DFT results

When BaGa2O4 (barium gallate) (space group No. 5) is calculated with DD-RSH-CAM+SOC, the theoretical E_g is 6.81 eV.
We ran DFT-r2SCAN on NiAs-type SnCu (ε_biax = +2.4% in the (10-10) plane, all other strains zero) and found that its theoretical E_g is 0.00 eV.
We ran HISS on Cd4SnSe5 (space group No. 139) (uniaxial strain ε = +1% along [110]) and found that its theoretical E_g is 0.00 eV.
When Y2MnCo2 (space group Immm) is calculated with DFT-HSE06, the theoretical E_g is 0.00 eV.
We ran HSE06+D3(BJ) on LiGaSSe (space group No. 8) and found that its theoretical E_g is 1.62 eV.
We ran HSE03+SOC on K5AuO2S (space group No. 123) and found that its theoretical E_g is 2.31 eV.
When Sr2AsI (space group R-3m) is calculated with DFT-HSE06, the theoretical E_g is 2.19 eV.
We ran DFT-HSE06 on Li7O2I3 (space group No. 139) and found that its theoretical E_g is 5.41 eV.
We ran DFT (LDA) on MgYZr2C (space group P4/mmm) and found that its theoretical E_g is 0.00 eV.
We ran DFT-HSE06 on fluorite-type cobalt disilicide (space group No. 225) (ε_biax = +2% in the (001) plane, all other strains zero) and found that its theoretical E_g is 0.00 eV.
We ran r²SCAN+D3(BJ) on ordered Mg0.4Zn0.6S (space group No. 160) and found that its theoretical E_g is 3.01 eV.
We ran DFT-r2SCAN on ZrIn2Al (space group I-4m2) and found that its theoretical E_g is 0.00 eV.
We ran DD-r²SCANH+SOC on Li3H3I2ClBr3 (space group No. 8) and found that its theoretical E_g is 6.58 eV.
We ran mBEEF on BaBi2O4 (space group No. 12) (at 1.5 GPa) and found that its theoretical E_g is 2.86 eV.
When BaPbZnO2Br2 (space group No. 8) is calculated with TASK, the theoretical E_g is 4.27 eV.
We ran DFT (LDA) on Lu3TaO7 (space group No. 20) and found that its theoretical E_g is 3.22 eV.